{"compound": "TiPtSSe3", "space_group": "C2/m", "method": "rev-vdW-DF2", "average distance between Ti and its 6 nearest neighbours [Å]": 2.544}
{"compound": "tantalum titanium carbide TaTi2C3", "space_group": "Immm", "method": "GGA-PBEsol", "average distance between Ti and its 6 nearest neighbours [Å]": 2.170}
{"compound": "Ti2ZrSe4Te2", "space_group": "C2/m", "method": "r²SCAN+D3(BJ)", "average distance between Ti and its 6 nearest neighbours [Å]": 2.668}
{"compound": "TiSe2O6", "space_group": "P2_1/c", "method": "GGA-PBEsol", "average distance between Ti and its 6 nearest neighbours [Å]": 1.949}
{"compound": "HfTiO4", "space_group": "P2/c", "method": "GGA-PBEsol", "average distance between Ti and its 6 nearest neighbours [Å]": 1.966}
{"compound": "tantalum titanium niobium oxide TaTi2NbO8", "space_group": "Pmmm", "method": "r²SCAN", "average distance between Ti and its 6 nearest neighbours [Å]": 2.002}
{"compound": "HfTiZr2O8", "space_group": "P-1", "method": "GGA-PBEsol", "average distance between Ti and its 6 nearest neighbours [Å]": 1.982}
{"compound": "HfTiGe2O8", "space_group": "Immm", "method": "GGA-PBEsol", "average distance between Ti and its 6 nearest neighbours [Å]": 1.964}